DFT results

r²SCAN+rVV10 predicts that a (010)-oriented surface of lead selenide PbSe (Cmcm) has an ionization energy of 4.56 eV. r²SCAN predicts that RbKAl$_{2}$Ta$_{2}$O$_{6}$F$_{6}$ (Imm2) has a calculated band gap of 4.79 eV. r²SCAN predicts that Ca5La2O8 (Immm) has a formation energy of -3.18 eV/atom. derived from HSE06, and from the study of a defect (r²SCAN+rVV10, against HSE06's band edges, with one trapped carrier's self-interaction removed) gives As on Se's site in CdSe2O5 (C2/c) a distance of the dopant's acceptor level from the nearer band edge of 1.90 eV. r²SCAN predicts that Gd$_{8}$Si$_{4}$O$_{19}$ (P2$_{1}$) has a formation energy of -3.49 eV/atom. r²SCAN+rVV10 predicts that a (001)-oriented Cs$_{3}$BAs$_{2}$ surface (C2/c) has a surface energy of 0.29 J/m2. PBEsol predicts that the barium hafnium nitride BaHfN$_{2}$ (P4/nmm) has a volume of 17.5 Å³/atom. HSE06+D3 gives BiAsSe$_{3}$ (Pnma) a volume of 24.7 Å³/atom. r²SCAN+rVV10 predicts that a (110)-oriented intermetallic Cs$_{2}$PdAu$_{2}$ surface (Cmcm) has a work function of 1.74 eV. r²SCAN+D4 gives 1T-TiS2 (P-3m1) a formation energy of -1.52 eV/atom. When it is measured, the formation enthalpy is -407.1 kJ/mol (hexagonal, 298 K). r²SCAN+D4 predicts that ZnSiO2(OH)2 (Pc) has a net magnetic moment of 0.00 μB/atom. r²SCAN+rVV10 predicts that Rb7Ce3GdMnS12 (#5) has a shear modulus of 20 GPa and a Young's modulus of 51 GPa. r²SCAN+rVV10 predicts that the barium phosphide Ba$_{5}$P$_{3}$ (Cmcm) has a density of 3.45 g/cm³, an energy above competing phases of 115 meV/atom, a cohesive energy of 3.80 eV/atom and a states at Fermi level of 0.27 per eV per atom. r²SCAN predicts that Ba2Au2Ge (Immm) has a shear modulus of 14 GPa and a Young's modulus of 39 GPa. r²SCAN+U+rVV10 predicts that the manganese chromium zirconium oxide MnCrZrO$_{7}$ (P-3) has a shear modulus of 42 GPa and a Young's modulus of 102 GPa. r²SCAN+rVV10 gives CuPS$_{3}$ (P4$_{2}$/mnm) a bulk modulus of 34 GPa. r²SCAN gives Ca$_{3}$Cd(O$_{2}$)$_{4}$ (P2) a bulk modulus of 106 GPa. HSE06 predicts that the lithium scandium sulfide Li$_{5}$ScS$_{4}$ (Pmmn) has a calculated band gap of 4.36 eV. HSE06 gives CuAlGe$_{2}$P$_{4}$ (Pc) a calculated band gap of 1.37 eV. r²SCAN+U predicts that the cobalt manganese oxide CoMnO$_{2}$ (R-3m) has a density of 5.89 g/cm³ and an energy above competing phases of 17 meV/atom. PBEsol predicts that the titanium boride TiB$_{2}$ (I4$_{1}$/amd) has a density of 4.62 g/cm³, an energy above competing phases of 15 meV/atom and a states at Fermi level of 0.05 per eV per atom. Experimentally, TiB2 (hexagonal, P6/mmm) has a density of 4.52 g/cm³. r²SCAN+rVV10 predicts that SbAs$_{3}$ (Cm) has a shear modulus of 17 GPa and a Young's modulus of 43 GPa. r²SCAN predicts that the (112) surface of CuAg5In2 (P4/mmm) has a work function of 4.45 eV. r²SCAN predicts that Sr$_{4}$Nb$_{4}$O$_{13}$(O$_{2}$) (P2$_{1}$) (non-spin-polarized) has a density of 5.07 g/cm³ and a cohesive energy of 6.30 eV/atom. HSE06, as a correction to r²SCAN+rVV10 gives the (110) surface of WSb2O8 (Cmcm) an ionisation energy by HSE06 of 8.59 eV and an electron affinity by HSE06 at the most stable face of 6.21 eV. r²SCAN+rVV10 gives CsSbN$_{2}$ (Pbca) a volume of 20.1 Å³/atom. r²SCAN predicts that Ga$_{2}$Al$_{2}$GeSb$_{2}$Te (P222) has a formation energy of -0.25 eV/atom. r²SCAN gives Ba3Sc2H6O3 (R-3c) a volume of 14.5 Å³/atom. HSE06 gives the strontium calcium zirconium oxide SrCa$_{3}$Zr$_{4}$O$_{12}$ (R3) a calculated band gap of 5.88 eV. r²SCAN+rVV10 gives the nickel tungsten molybdenum sulfide NiW$_{5}$Mo$_{2}$S$_{14}$ (P1) a bulk modulus of 80 GPa. r²SCAN gives a (111)-oriented surface of calcium neodymium osmium silicide CaNd$_{2}$Os$_{3}$Si$_{9}$ (Fmm2) a surface energy of 1.50 J/m2. r²SCAN gives intermetallic Sc$_{4}$Fe$_{3}$Co (P4/nmm) a shear modulus of 52 GPa and a Young's modulus of 130 GPa.